Simulation summary

- NaBaBO3 (C2/m, monoclinic): r2SCAN shifted to the HSE06 gap long-wavelength refractive index 1.71, high-frequency relative permittivity 2.92, index of refraction at 589 nm 1.73, birefringence in the long-wavelength limit 0.037, birefringence (λ = 589 nm) 0.039, Abbe value 57
- Sr2CoSbO6 (I4/mmm, tetragonal): r2SCAN+U shifted to the HSE06 gap long-wavelength refractive index 2.09, high-frequency relative permittivity 4.37, index of refraction at 589 nm 2.20, birefringence in the long-wavelength limit 0.200, birefringence (λ = 589 nm) 0.277, Abbe value 11
- DyHIBr (R3m, rhombohedral): r2SCAN+rVV10 shifted to the HSE06 gap long-wavelength refractive index 2.22, high-frequency relative permittivity 4.91, index of refraction at 589 nm 2.30, birefringence in the long-wavelength limit 0.054, birefringence (λ = 589 nm) 0.070, Abbe value 20
- Li2CdRuF8 (Cmmm, orthorhombic): r2SCAN shifted to the HSE06 gap long-wavelength refractive index 1.58, high-frequency relative permittivity 2.51, index of refraction at 589 nm 1.60, birefringence in the long-wavelength limit 0.093, birefringence (λ = 589 nm) 0.102, Abbe value 44
- CoFeV4O12 (P1, triclinic): r2SCAN+U shifted to the HSE06 gap long-wavelength refractive index 2.22, high-frequency relative permittivity 4.92, index of refraction at 589 nm 2.22, birefringence in the long-wavelength limit 0.166, birefringence (λ = 589 nm) 0.188, threshold energy for direct absorption of 1 per micrometer 1.86 eV
- Na2Ca3NpS6 (C2/m): r2SCAN shifted to the HSE06 gap long-wavelength refractive index 2.15, high-frequency relative permittivity 4.63, index of refraction at 589 nm 2.24, birefringence in the long-wavelength limit 0.055, birefringence (λ = 589 nm) 0.072, Abbe value 15
- Hg2MnF8 (C2/m, monoclinic): r2SCAN+U shifted to the HSE06 gap long-wavelength refractive index 1.78, high-frequency relative permittivity 3.19, index of refraction at 589 nm 1.83, birefringence in the long-wavelength limit 0.101, birefringence (λ = 589 nm) 0.116, Abbe value 23
- KBa2Ni2F9 (R3m): r2SCAN+U shifted to the HSE06 gap long-wavelength refractive index 1.56, high-frequency relative permittivity 2.43, index of refraction at 589 nm 1.57, birefringence in the long-wavelength limit 0.002, birefringence (λ = 589 nm) 0.002, Abbe value 79
- YPoI (Pmmn, orthorhombic): r2SCAN shifted to the HSE06 gap + spin-orbit coupling long-wavelength refractive index 2.65, high-frequency relative permittivity 7.04, index of refraction at 589 nm 3.49, birefringence in the long-wavelength limit 0.394, birefringence (λ = 589 nm) 1.179, threshold energy for direct absorption of 1 per micrometer 1.89 eV
- Lu2GeBr2 (R-3m): r2SCAN+rVV10 shifted to the HSE06 gap long-wavelength refractive index 3.28, high-frequency relative permittivity 10.8, index of refraction at 589 nm 2.61, birefringence in the long-wavelength limit 0.912, birefringence (λ = 589 nm) 0.586, threshold energy for direct absorption of 1 per micrometer 1.10 eV
- NH4RbBr2 (I4_1/amd, tetragonal): r2SCAN shifted to the HSE06 gap long-wavelength refractive index 1.60, high-frequency relative permittivity 2.55, index of refraction at 589 nm 1.62, birefringence in the long-wavelength limit 0.013, birefringence (λ = 589 nm) 0.014, Abbe value 36
- CuSb3(PO4)6 (R3, rhombohedral): r2SCAN shifted to the HSE06 gap long-wavelength refractive index 1.73, high-frequency relative permittivity 3.00, index of refraction at 589 nm 1.80, birefringence in the long-wavelength limit 0.011, birefringence (λ = 589 nm) 0.012, Abbe value 9.5